Simulation summary

Si0.5Ge0.5(100)-(2×1), with one H on each dimer atom, etch step (*Ge)2(*SiH)GeH + OH(g) → (*Ge)2(*SiH)Ge• + H2O(g) (OH• taking H), 1.22 nm² cell | r²SCAN+rVV10 (remark: not checked against measurements; one random arrangement of the alloy) | ΔE (separated reactants → separated products) -2.07 eV | reaction energy from separated reactants to adsorbed products -2.33 eV | desorption energy of the gas-phase product 0.26 eV
gas-phase reaction WF3 → WF2 + F | a collision-limit estimate on ωB97M(2)//PBE0-D3(BJ) (remark: not checked against measurements; spin-orbit coupling is treated only roughly; a ground state's spin is unsure) | log10 of an upper bound on the high-pressure rate constant in s⁻¹ at 200 °C -41.4 | log10 of an upper bound on the high-pressure rate constant in s⁻¹ at 300 °C -31.5 | log10 of an upper bound on the high-pressure rate constant in s⁻¹ at 400 °C -24.6
gas-phase reaction SeH(SH) → Se + H2S | PBE0-D3(BJ) | imaginary frequency of the transition state (absolute value) 828 1/cm | dTS(Se-H), breaking bond 1.910 Å | dTS(Se-S), breaking bond 2.299 Å | d(S-H) of the forming bond in the transition state 1.430 Å
hcp Ru(0001) / Sc-terminated C15 Al2Sc(111) junction, bottom → top, 4:1 surface cells, ε_max = 0.6%, close-packed rows ∥ | PBEsol + Landauer transport (remark: the same calculation in r2SCAN missed its lab check on sharp joins of pure metals; an idealized interface) | resistance-area product 2.47 fΩ m² | 1 − T̄ for electrons incident from the lower Ru (T̄ = mean transmission probability) 83.8 % | mean electron reflection probability, upper Al₂Sc side 50.4 % | Landauer conductance per unit area 0.2721 ×10¹⁵ S/m²
adsorbate-free Ru(0001), surface Ru atom (bonded to 9 Ru, and to B of the adsorbate; level with the adsorbate-free surface's top heavy atom) beside reacted BCl3 (split into BCl2 (on Ru) and Cl (on Ru)), at a coverage of 0.99/nm² | r²SCAN on r²SCAN+rVV10 geometries (remark: other products may be lower) | ground-state q_Bader(Ru) -0.06 e | net Bader charge of the core-ionized ruthenium atom, core-hole charge included -0.38 e
clean copper (111) surface, reaction HfCp(NMe2)3 → C11H22HfN3* + H* (by C-H scission; HfCp(NMe2)3 = (cyclopentadienyl)tris(dimethylamido)hafnium) at a full inhibitor layer of HCOOH (bound by HCOOH → CHO2* + ½ H2; 6.7 per nm²), lateral cell area 1.48 nm², under 10 Pa of gas | transition-state theory on r²SCAN+rVV10 (remark: not checked against measurements; an unconfirmed saddle; the inhibitors move aside, over an unknown barrier; with estimated vibrations) | Arrhenius activation energy referenced to the adsorbed state at 250 °C 0.51 eV | log10 of the pre-exponential factor for the reaction from the adsorbed state in s⁻¹ at 250 °C 12.7 | log10 of the forward rate constant from the adsorbed state (s⁻¹) at 250 °C 7.8 | log10 of the reverse rate constant in s⁻¹ at 250 °C 6.3 | log10 of the reactive sticking probability at 250 °C -3.3
a-In-Zn-O (cation ratio In:Zn = 1:3), Zn atom (neighbours O at 1.93, 1.95 and 2.07 Å; H at 1.77 Å; nearest metal Zn at 2.96 Å; 1.77 Å from the defect) at an O vacancy holding one H (charge +1; as H on metal; the missing O was bonded to 3 In and 1 Zn; nearest metals Zn at 2.0 Å, In at 2.1 Å, In at 2.2 Å, In at 2.7 Å and Zn at 2.8 Å) | HSE06 ΔSCF on r²SCAN geometries (remark: not checked against measurements; a learned potential made the glass; without the cell's charged background, about 0.2 eV higher per unit of positive charge) | Zn 2p binding energy relative to the average for zinc in the defect-free film 0.20 eV
gaseous AuMe(CNMe), name: methyl(methyl isocyanide)gold | binary-encounter-Bethe (BEB) theory on Hartree-Fock orbitals with an ωB97M-V threshold (remark: not checked against measurements; Hartree-Fock's electronic state may differ from DFT's) | total electron impact ionisation cross-section at 10 eV 0.333 Å² | total electron impact ionisation cross-section at 12 eV 0.869 Å² | total electron impact ionisation cross-section at 15 eV 2.51 Å² | total electron impact ionisation cross-section at 20 eV 5.63 Å² | total electron impact ionisation cross-section at 30 eV 10.3 Å² | total electron impact ionisation cross-section at 50 eV 14.2 Å²
gallium arsenide in F4̄3m, (111)[112̄] shear loading, all other σij = 0 | r2SCAN | strain normal to the shear plane at 21% shear strain 0.2 % | strain normal to the shear plane at 24.5% shear strain 0.0 % | strain normal to the shear plane at 28% shear strain -0.1 % | strain normal to the shear plane at 31.5% shear strain -0.4 % | strain normal to the shear plane at 35% shear strain -0.7 % | strain normal to the shear plane at 38.5% shear strain -1.1 %
amorphous Al₂O₃ with 7.2 OH/nm², reaction Hf(OiPr)4 → Hf(OiPr)3* + OiPr* (Hf(OiPr)4 = tetraisopropoxohafnium), lateral cell area 2.22 nm², under 10 Pa of gas | transition-state theory on optB88-vdW//r²SCAN+rVV10 (remark: r2SCAN+rVV10 missed its lab check on sticking probabilities; a higher saddle may lie on the way; an unconfirmed saddle; includes a surface proton's move; one patch of a glass that a learned potential made; other bonds change too; the product can fall back, so it assumes a further step that takes 1 s; the saddle may be that of another motion; the slab has a lower form; with estimated vibrations) | log₁₀ of the net reaction rate per surface site (s⁻¹) at 150 °C, side reactions ignored 1.3 | log₁₀ of the net reaction rate per surface site (s⁻¹) at 250 °C, side reactions ignored 1.0 | log₁₀ of the net reaction rate per surface site (s⁻¹) at 350 °C, side reactions ignored 0.9 | log₁₀ of the net reaction rate per surface site (s⁻¹) at 450 °C, side reactions ignored 0.5
gas-phase electron-impact dissociative ionization e + BClI → BI⁺ + Cl + 2e | r²SCAN-D4//ωB97X-D3(BJ) (remark: not checked against measurements) | thermodynamic energy threshold E_thr at 0 K 13.01 eV
the gas-phase dissociative ionization e⁻ + BHCl → BH + Cl⁺ + 2 e⁻ | CCSD(T)//ωB97X-D3(BJ) (remark: not checked against measurements) | thermodynamic energy threshold E_thr at 0 K 17.18 eV
β-Si₃N₄(0001) with 6.0 NH₂/nm² and 6.0 NH/nm², gain peak (mostly the N-H stretch of hydrogen-bonded NH bonded to two Si; the lower in wavenumber of 2 such) in the infrared difference spectrum (after less before, reacting groups only, field normal to the surface, 20 cm-1 line width) of the step N-H* + Si(nPr)Cl3 → N-Si(nPr)Cl2* + HCl, simulation cell of 1.5 nm² | r²SCAN+rVV10 (remark: such values missed their lab check in r2SCAN+rVV10; the product may have lower forms) | harmonic frequency 3042 1/cm
HfSiTe in P4/nmm, r2SCAN structure | PBEsol (remark: without dispersion, so weakly bound layers or chains may lie too far apart) | a-axis ρ₀λ figure of merit in the constant-mean-free-path approximation 19.7 ×10⁻¹⁶ Ω m² | (ρ₀λ)_c, constant mean free path 223 ×10⁻¹⁶ Ω m² | constant-mean-free-path ρλ (harmonic mean over the three principal axes) 28.3 ×10⁻¹⁶ Ω m²
a-Ga-Zn-O (cation ratio Ga:Zn = 1:2), Zn atom (neighbours O at 1.97, 1.98, 2.01, 2.15 and 2.36 Å; nearest metal Zn at 2.76 Å; 4.82 Å from the defect) at interstitial H (charge 0; as a hydroxyl; nearest metals Ga at 2.4 Å, Zn at 2.5 Å, Ga at 2.6 Å, Zn at 2.7 Å and Zn at 2.8 Å) | r2SCAN (remark: not checked against measurements; a learned potential made the glass; the isotropic part lacks core polarization; this form is never the stable one in HSE06) | A_iso(⁶⁷Zn) 15.0 MHz | smallest-magnitude principal value of the ⁶⁷Zn hyperfine tensor 14.2 MHz | ⁶⁷Zn HFC tensor principal value of intermediate magnitude 14.6 MHz | largest-magnitude principal value of the ⁶⁷Zn hyperfine tensor 16.0 MHz
the third transition state in the aqueous cleavage of the Ti-N bond of Ti(OOH)(OH)2-NHTi(OH)3 (a cluster model of titanium nitride in peroxide) by HO2⁻ (keeping its O-O bond), 3 further explicit waters, etchant at 1 mol/L, a path on which the metal first binds the new group; at this point: Ti-O forms and H transfer | ωB97M-V/SMD//B3LYP-D4 | Wiberg bond order between the central Ti and the leaving N 0.52 | partial charge on the central Ti from IAO population analysis 1.38 e | IAO atomic charge on the departing N atom -0.96 e | forming-bond Ti–O Wiberg index 0.43